Formula & Symmetry & Method & ΔH_mix relative to La2Ni2O5 (P42/m) and Y2Ni2O5 (P42/m) [meV/atom] \\
\hline
monoclinic Ni2YLaO5 & Pm & r2SCAN0 & 14.75 \\